Simulation summary

Compound	Symmetry	System	Functional	Remark	ΔE vs. Imm2 order [meV per atom]
AlAs3Ga2	Cm, No. 8	-	TPSS	doubtful: it includes the strain energy of another functional's geometry	-0.350
GaIn2P3	Cm, No. 8	Cm ordering	PBE	doubtful: it includes the strain energy of another functional's geometry	7.622